Calculated properties

compound  symmetry  case  method  remark  result
Nb2Mo3  #12  -  HSE06  -  lowest optical phonon at the zone centre (negative if imaginary) 150.5 cm⁻¹
Na3In2GaO6  #162  +1% uniaxial deformation along [0001]  evGW0@r²SCAN  -  theoretical band gap 4.2 eV
Mg4SSe2Te  #115  -0.8% uniaxial deformation along [110]  PBEsol  without LO-TO splitting  highest zone-center phonon frequency 336 cm-1
AgBi2PO6  P2/m  -  r²SCAN  -  highest zone-centre vibration of the computed cell 596.0 cm⁻¹
SnSiGe3O9  C2  -  r²SCAN  -  mean distance from Ge to its 4 nearest neighbours 1.755 Å; mean distance from Si to its 4 nearest neighbours 1.761 Å
Ag2CuAsTe4  #82  +1% (110) biaxial strain  r²SCAN  without LO-TO splitting  highest zone-center phonon frequency 192 cm-1
Ca2InSn  P4/mmm  -  LDA  -  density of states within about 0.2 eV of the Fermi level 0.348 states/eV per atom
MgNi  P4/mmm  -  HSE06  -  theoretical band gap 0.0 eV